SiO2(101) (α-cristobalite) with a surface hydroxyl density of 4.9 nm⁻² in the form of single silanols, etch step (*CH2)2(*O)SiF + HCl(g) → (*CH2)(*O)SiClF + *CH3 (HCl breaking the Si-C back bond; CH2 in place of two of the site's O neighbours), surface unit cell of 1.63 nm² by transition-state theory on RPBE//r2SCAN+rVV10 (remark: r2SCAN+rVV10 missed its lab check on barriers) -> log10 of the rate per vacant site in s⁻¹ for barrier crossing from the gas phase, 1 Torr and 25 °C -30.4, log10 of the rate per vacant site in s⁻¹ for barrier crossing from the gas phase, 1 Torr and 250 °C -16.4, log10 of the rate per vacant site in s⁻¹ for barrier crossing from the gas phase, 1 Torr and 600 °C -8.9, log10 k (k in s⁻¹) at 25 °C, starting from the adsorbed state -22.6
Si(100)-(2×1), with one H on each dimer atom, etch step (*Si)2(*SiH)SiCl + HCl(g) → (*Si)(*SiH)SiCl2 + *SiH (HCl breaking the Si-Si back bond), 1.18 nm² cell by transition-state theory on rev-vdW-DF2//r2SCAN+rVV10 (remark: r2SCAN+rVV10 missed its lab check on barriers; other bonds change too) -> log10 of the rate per vacant site in s⁻¹ for barrier crossing from the gas phase, 1 Torr and 25 °C -17.8, log10 of the rate per vacant site in s⁻¹ for barrier crossing from the gas phase, 1 Torr and 250 °C -8.9, log10 of the rate per vacant site in s⁻¹ for barrier crossing from the gas phase, 1 Torr and 600 °C -4.1, log10 k (k in s⁻¹) at 25 °C, starting from the adsorbed state -11.2, log10 k (k in s⁻¹) at 250 °C, starting from the adsorbed state -1.3